DFT results

Within hybrid DFT (HSE06), Mg2ZrAu4Ge (P4/mmm) is found to have a bulk modulus of 95 GPa.
Within hybrid DFT (HSE06), TaW2B6 (R-3m) is found to have a density of states within about 0.4 eV of the Fermi level of 0.260 states/eV per atom and a highest zone-centre vibration of the computed cell of 913.7 cm⁻¹.
Within DFT (r2SCAN), NbSnTa (I4mm, No. 107) is found to have a lattice constant a of 3.546 Å, a lattice constant c of 9.090 Å, a density of 11.41 g/cm³ and a mean distance to the nearest neighbour of 2.898 Å.
Within r2SCAN-L, AlAs6Ga5 (P3m1, No. 156) is found to have a theoretical smallest direct gap of 0.879 eV.
Within hybrid DFT (HSE06), InS4Tl7 (P3m1, No. 156) is found to have a formation energy of -0.36 eV/atom.
Within SOGGA, PtRuScZr (F-43m, No. 216) ((001) plane strained biaxially by +1%) is found to have a lowest optical phonon at the zone centre (negative if imaginary) of 116.2 cm⁻¹.
Ba3NbO9Sn2 (P-3m1, No. 164) was studied in mBEEF, where its theoretical band gap equals 0.00 eV.
Within DFT (PBEsol), CaPbSnTe3 (Imm2, No. 44) is found to have a hole mass (harmonic mean over directions) of 0.128 m_e, a shear modulus (Hill average) of 24.97 GPa, a Young's modulus (Hill average) of 63.00 GPa, a Poisson's ratio (Hill average) of 0.262 and a longitudinal speed of sound in a polycrystal of 3.464 km/s.
Within DFT (r2SCAN), P2ScSi2Zr (P4mm, No. 99) is found to have a density of states within about 0.2 eV of the Fermi level of 0.456 states/eV per atom.
In experiments on unstrained GaN (zincblende, F-43m), the static permittivity is 9.3. zincblende gallium nitride (applied [110]–[001] shear of +4.5%) was studied in PBEsol+D3(BJ), where its static dielectric constant equals 10.3.
ordered MgTe0.5Se0.5 (P4/mmm, No. 123) (superlattice, 3/3 stacking) was studied in DFT (r2SCAN), where its theoretical band gap equals 1.32 eV.
LiTi3 (P4/mmm, No. 123) was studied in MACE-MPA-0 (machine-learned potential), where its formation energy equals 0.17 eV/atom.